compound & symmetry & system & functional & remark & result \\
\hline
InAs (F-43m) with Se on 3.7% of the As sites (6.6×10²⁰ cm⁻³) & - & periodic array of neutral dopants, at the undoped r2SCAN+rVV10 lattice, no spin-orbit coupling & TASK on r2SCAN geometries & not checked against measurements & v$_{doped}$/v$_{undoped}$ (band velocity at the Fermi surface, supercell folding corrected) 0.98; unfolded spectral weight at the Fermi level 94 %; Se-projected weight of the band at E$_{F}$ 2.7 %; contribution of the replaced host atom to the band at the Fermi surface before doping 1.6 % \\
bare Ru(0001) & - & reaction Hf(NMe2)4 → Hf(NMe2)3* + NMe2* (Hf(NMe2)4 = tetrakis(dimethylamido)hafnium) at a full inhibitor layer of 2,2,6,6-tetramethyl-3,5-heptanedione (enol) (bound by Hthd → C11H19O2* + ½ H2; 1.9 per nm²), 1.57 nm² cell, gas at 10 Pa & transition-state theory on r2SCAN+rVV10 & not checked against measurements; from a constrained structure, not a true saddle; the final products' energy is unknown; with estimated vibrations & log10 of the site-normalized net reaction rate in s⁻¹ at 150 °C, with competing channels neglected -55.7; log10 of the site-normalized net reaction rate in s⁻¹ at 250 °C, with competing channels neglected -46.3; log10 of the site-normalized net reaction rate in s⁻¹ at 350 °C, with competing channels neglected -39.9 \\
YAG (Y$_{3}$Al$_{5}$O$_{12}$) & Ia$\bar{3}$d & substitutional nitrogen on the oxygen site & HSE & - & minimum N–O interatomic distance in charge state +5 1.21 angstrom; off-centre displacement of the N atom at charge +5 1.49 angstrom; minimum N–O interatomic distance in charge state +4 1.31 angstrom; off-centre displacement of the N atom at charge +4 1.42 angstrom; minimum N–O interatomic distance in charge state +2 1.40 angstrom; off-centre displacement of the N atom at charge +2 0.69 angstrom \\
a-InGaZnO$_{4}$ obtained at a quenching rate of 3 K ps⁻¹ & - & Zn atom (bonded to 4 O and 1 H; to 4 O without the defect; 1.92 Å from the defect) at interstitial H (charge -1; as H on metal; nearest metals Zn at 1.6 Å, Zn at 1.9 Å, In at 2.5 Å, Zn at 2.7 Å and In at 2.8 Å) & r²SCAN & not checked against measurements; a learned potential made the glass; usually not the lowest form at this charge; includes a lasting rearrangement of the glass; without the cell's charged background, about 0.2 eV higher per unit of positive charge; with the core hole its sign may differ & initial-state contribution to the Zn 1s binding energy shift from the average over Zn atoms in the defect-free film -0.04 eV; initial-state ΔBE(Zn 1s) vs. the same atom without the defect 0.00 eV \\
HfO$_{2}$:Sn (polar orthorhombic, Pca2_1) with Sn on 6.25% of cation sites and 1.56% of O sites vacant, the vacancies uncompensated & - & stress-free, one quasi-random Hf30Sn2O63 cell, uniform polarization reversal through the tetragonal structure & r2SCAN+rVV10 & the tetragonal structure is distorted & mean displacement of the anion sublattice relative to the cation sublattice 0.519 angstrom; effective anion charge averaged over the switching path -1.99 e \\
hydroxylated monoclinic HfO2(-111), with 2.3 terminal OH and 2.3 bridging OH per nm² & - & Hf atom (in C8H13HfO; bonded to O and 6 C, and to 2 O of the surface) of the adsorbed product of the step O-H* + Hf(MeCp)2Me(OMe) → O-Hf(MeCp)Me(OMe)* + MeCpH, coverage 0.76 per nm² & HSE06 ΔSCF on r2SCAN+rVV10 geometries & not checked against measurements; the product may have lower forms; less sure for a transition metal in a compound & core-level Hf 4f7/2 binding-energy shift (relative to Hf bonded to O and 11 C in gaseous Hf(MeCp)2Me(OMe)) 0.25 eV \\
O$_{2}$CH⁻ + H dissociation channel of electron attachment to an isolated HCOOH molecule & - & parent molecule: formic acid & B2GP-PLYP-D3(BJ)//ωB97X-D3(BJ) & not checked against measurements & 0 K thermochemical threshold energy 1.17 eV \\
clean TiN(100) surface & - & surface Ti atom (bonded to 5 N, and to Cl of the adsorbate; 0.1 Å below the adsorbate-free surface's top heavy atom; one of 3 alike) beside intact adsorbed SiHCl3, coverage 0.86 per nm² & RPBE ΔSCF on r2SCAN+rVV10 geometries & its lab check passed, but had no case like this; at best metastable, as a reacted form is lower & ΔBE(Ti 2p3/2) vs. the substrate peak -0.01 eV \\